We ran PBE0-D3(BJ)/SMD//B3LYP-D4 on aqueous-phase scission of the silicon–germanium bond in SiH2(OH)-Ge(GeH3)3 (a molecular model for SiGe) by the HF2⁻ ion (explicit solvation by 3 further H2O, 1 mol dm⁻³ etchant, by an associative mechanism) (remark: this method missed its lab check) and found that its Gibbs free energy of the reactant complex relative to the separated reactants at 25 °C is 19.4 kJ/mol, its Gibbs free energy of the first transition state (Si-F bond formation and 2 H transfers) relative to the separated reactants at 25 °C is 54.1 kJ/mol, its ΔG(INT1, adduct) at 25 °C relative to separated reactants is 39.7 kJ/mol, its G_rel of intermediate 2 after bond scission and attachment of a new group to the center (25 °C, reference: separated reactants) is 13.2 kJ/mol, its Gibbs free energy of TS3 (H transfer) relative to the separated reactants at 25 °C is 20.4 kJ/mol and its ΔG of the product complex vs. separated reactants (25 °C) is -55.8 kJ/mol.

We ran ωB97M-V/SMD//B3LYP-D4 on the wet-etch step in which HBr in water breaks the Ga-O bond of the Ga2O3 cluster model Ga(OH)2(H2O)-OGa(OH)2(H2O) (extra explicit H2O: 3, etchant: 1 mol/L, preassociated, pathway: metal binds incoming ligand first) (remark: this method missed its lab check; the metal has fewer neighbors than in many solids, so may react far more easily than its film; the metal may hold too few waters; ωB97M-V's barriers on metals are below measured ones; forms with a further bridge, which can be much lower, were left out) and found that its effective activation Gibbs energy at 25 °C (maximum rise above the lowest preceding minimum, reactants included) is 34.2 kJ/mol and its lg(k/s⁻¹) per bond from Eyring theory at 25 °C and c(preassociated etchant) = 1 mol/L is 6.8.

When gaseous AsHBr⁺ (singlet, cation of: bromohydridoarsenic) is calculated with ωB97X-D3(BJ), the stockholder (Hirshfeld) charge on As is 0.69 e, the stockholder (Hirshfeld) charge on H is 0.06 e and the stockholder (Hirshfeld) charge on Br is 0.26 e.

We ran LDA on tetragonal Hf0.5Zr0.5O2 in P42/nmc with La at 6.25% and Ti at 3.12% of the cation sites and O vacancies at 1.56% of the O sites for charge neutrality (zero stress, one Zr15Hf14La2TiO63 special quasirandom structure (SQS)) (remark: the same calculation in r2SCAN+rVV10 missed its lab check) and found that its relative energy with respect to the ferroelectric Pca2_1 phase is -5.3 meV per formula unit.

When an H atom (of a hydroxyl; nearest O at 0.984 and 1.71 Å; its O has Zn at 1.97 Å (which has 5 O), In at 2.13 Å (6 O)) at interstitial H (charge +1; as a hydroxyl; nearest metals Zn at 2.3 Å, In at 2.6 Å, Ga at 2.6 Å, Zn at 2.7 Å and In at 3.0 Å) in a-InGaZnO4 cooled at a rate of 270 × 10¹² K/s is calculated with r2SCAN (remark: such values missed their lab check, which had only other elements; a learned potential made the glass), the ²H NMR quadrupolar coupling parameter C_Q is 0.229 MHz and the EFG tensor asymmetry is 0.04.

When a full inhibitor layer of chlorotrimethylsilane (bound by SiMe3Cl → SiC3H8Cl* + ½ H2) on bare Ru(0001) surface (lateral cell area 1.57 nm², 1.9 molecules per square nanometre) is calculated with rev-vdW-DF2//r2SCAN+rVV10 (remark: r2SCAN+rVV10 missed its lab check on layers' densities and losses; a denser layer of further products may form; a molecule has in effect broken; another form might fill its gaps; other bonds change too), the reaction energy of putting back the most weakly held molecule is 0.66 eV.

When SiGe (space group F-43m) doped with 7.3×10²⁰ cm⁻³ B occupying 3.12% of the Ge sublattice (ordered alloy, periodic dopants in charge state q = 0, undoped lattice parameters from r2SCAN, w/o SOC) is calculated with HSE06 on r2SCAN geometries (remark: not checked against measurements), the VBM shift upon doping, with host-core alignment is 0.085 eV, the spectral weight PKm(k) of the valence band edge state is 99 %, the projection of the VBM state onto B is 1.6 %, the ΔEC on doping (host-core aligned) is 0.044 eV, the spectral weight retained by the conduction band edge is 99 % and the B contribution to the conduction band minimum is 0.4 %.

When the (0001) surface of β-Si3N4 bearing 6.0 NH2 and 6.0 NH per nm², after 6.0 NH2 per nm² were replaced by Cl (simulation cell with a 1.50 nm² cross-section parallel to the surface) is calculated with r2SCAN+rVV10 (remark: from a provisional projection), the bond-averaged Cl-Si ICOHP for added Cl atoms with Si coordination number 1 is -7.52 eV and the ⟨ICOBI⟩(Cl–Si), added Cl, CN_Si = 1 is 0.85.

When a bilayer of α-In2Se3 (fourfold side down) on α-In2Se3 (fourfold side up) in AcBbA AbBcA stacking (under a vertical pressure of 4 GPa, sites lettered from the bottom, anions in capitals) is calculated with LDA (remark: not checked against measurements; a layer's own planes slip at some shifts, so it may keep its form only by symmetry), the energy (enthalpy) relative to AcBbA BcCaB stacking is 359.60 meV per unit cell and the interlayer distance between facing atomic planes is 3.282 Å.

We ran ωB97X-D3(BJ) on gaseous Fe(CO)3(SMe2)⁻ (doublet, anion of: tricarbonyl(dimethyl sulfide)iron) and found that its stockholder (Hirshfeld) charge on Fe is -0.20 e, its min. signed Hirshfeld charge on one CO ligand is -0.30 e, its highest Hirshfeld charge on any carbonyl ligand is -0.26 e, its Hirshfeld charge on the dimethyl sulfide ligand is 0.05 e, its Fe Hirshfeld spin population is 0.98 and its minimum Hirshfeld spin population of an individual coordinated CO is -0.04.

When the Au(i) defect in c-elemental silicon is calculated with HSE06 (remark: a lower state may be missing; spin-orbit coupling matters here, and is left out; a less sure level; may be too deep; less sure for a partly filled d or f shell; this method missed its lab check), the transition level ε(+/0) measured from the VBM is 1.02 eV and the transition level ε(+/0) measured down from the CBM is 0.12 eV.

We ran transition-state theory on rev-vdW-DF2//r2SCAN+rVV10 on Mo(CO)6 adsorbed on a full inhibitor layer of trimethoxy(phenyl)silane (bound by SiPh(OMe)3 → SiC9H13O3* + ½ H2; 1.3 per nm²), less one molecule per cell, on bare Mo(110) (1.54 nm² cell) (remark: not checked against measurements; the adsorbed molecule has taken so much charge that it has all but reacted; with estimated vibrations) and found that its Arrhenius activation energy for molecular desorption (250 °C) is 4.93 eV, its log10(k_des/s⁻¹) for molecular desorption at 150 °C is -38.2, its log10(k_des/s⁻¹) for molecular desorption at 250 °C is -26.9 and its log10(k_des/s⁻¹) for molecular desorption at 350 °C is -19.3.

We ran r2SCAN+rVV10 on butanal adsorbed on α-cristobalite SiO2(101) with 4.9 single silanols per nm² (associative (non-dissociative) adsorption at 0.61 nm⁻²) (remark: at best metastable, as a reacted form is lower in r2SCAN+rVV10) and found that its E_def(surface) is 0.24 eV, its adsorbate deformation energy is 0.02 eV, its interaction energy of the deformed adsorbate and surface is -1.13 eV and its dispersion component of the adsorption energy from the nonlocal correlation functional is -0.27 eV.

When the reaction WF5* → WF4* + F* on Si-terminated tetragonal WSi2(112) is calculated with harmonic transition-state theory on rev-vdW-DF2 (remark: this method missed its lab check on barriers; further bonds break past the saddle), the log₁₀ of the forward rate constant kf (s⁻¹) at 200 °C is 12.3, the log₁₀ of the forward rate constant kf (s⁻¹) at 300 °C is 12.3, the log₁₀ of the forward rate constant kf (s⁻¹) at 400 °C is 12.4 and the lg(k_rev/s⁻¹) at 300 °C, site-normalised, unit coverages is 5.2.

When an In atom (neighbours O at 2.09, 2.12, 2.12, 2.15 and 2.24 Å; nearest metal Zn at 2.95 Å; 2.34 Å from the defect) at an O vacancy (charge +2; the missing O was bonded to 2 In and 2 Zn; nearest metals Zn at 1.9 Å, In at 2.2 Å, In at 2.3 Å, Zn at 2.6 Å and Ga at 3.2 Å) in a-InGaZnO (In:Ga:Zn = 5:1:6) is calculated with r2SCAN ΔSCF (remark: not checked against measurements; a learned potential made the glass; without the cell's charged background, about 0.2 eV higher per unit of positive charge), the ΔBE(In 3d) relative to the In mean in the defect-free film is 0.09 eV.

We ran r2SCAN+rVV10 on HfO2 in the tetragonal P42/nmc structure with Ba replacing 6.25% of the cations, charge-balanced by vacancies on 3.12% of the O sites (zero stress, one Hf30Ba2O62 special quasirandom structure (SQS)) (remark: the tetragonal cell is distorted, and is tetragonal only on average) and found that its ⟨Z*⟩ of Ba is 2.84 e, its ⟨Z*⟩ of Hf is 5.19 e and its ⟨Z*⟩ of O is -2.60 e.